DFT results

With DFT (LDA), we obtain for MoNbPd4 (space group Pmmm) (remark: doubtful: it includes the strain energy of another functional's geometry) a ΔE_f of -0.30 eV per atom.
Calculations on SrAgCu2 (space group R-3m) with hybrid DFT (HSE06) (remark: doubtful: it includes the strain energy of another functional's geometry) yield a ΔE_f of -0.06 eV per atom.
With r2SCAN+D3(BJ), we obtain for BaWS4 (space group I41/a) a ΔE_f of -1.30 eV per atom.
Calculations on AuFe2Zn (space group #123) with hybrid DFT (HSE06) yield a ΔE_f of -0.10 eV per atom.
With DFT-PBEsol, we obtain for ordered In0.75Al0.25P0.75As0.25 (space group #8) a ΔE_f of -0.28 eV per atom.
Calculations on ZrZnSi (space group P-6m2) with DFT-PBEsol yield a ΔE_f of -0.61 eV per atom.
Calculations on ordered YScSe1.5S0.5 (space group #6) with SCAN (remark: doubtful: it includes the strain energy of another functional's geometry) yield a ΔE_f of -1.98 eV per atom.
With PET-OMat-S (machine-learned potential), we obtain for LaZn3Al (space group #107) a ΔE_f of -0.39 eV per atom.
Calculations on NaClF (space group #139) with DFT-PBEsol yield a ΔE_f of -1.78 eV per atom.
Calculations on Ti4SnC2Se (space group P-6m2) with DFT-PBEsol yield a ΔE_f of -1.01 eV per atom.
Calculations on V2Rh3 (space group Immm) with MS-B86bl yield a ΔE_f of -0.40 eV per atom.
Calculations on CaSnI4 (space group #12) with OFR2 (remark: doubtful: it includes the strain energy of another functional's geometry) yield a ΔE_f of -1.31 eV per atom.
Calculations on ordered HfZrCo2Zn0.5Cd0.5 (space group #5) with PET-OMat-S (machine-learned potential) yield a ΔE_f of -0.29 eV per atom.
With DFT-PBEsol, we obtain for Cu2GaAlOSe3 (space group #1) a ΔE_f of -0.72 eV per atom.
Calculations on Au2CoSnS4 (space group #121) with PET-OMat-S (machine-learned potential) yield a ΔE_f of -0.11 eV per atom.
Calculations on Lu2CN2O2 (space group #164) with DFT (r2SCAN) yield a ΔE_f of -2.39 eV per atom.